Simulation summary

Crystal & Space group & Theory & Static dielectric constant & expt. \\
\hline
CaFeSi2O6 & C2/c & HSE06 hybrid DFT & 9 & static permittivity = 9 (hedenbergite) \\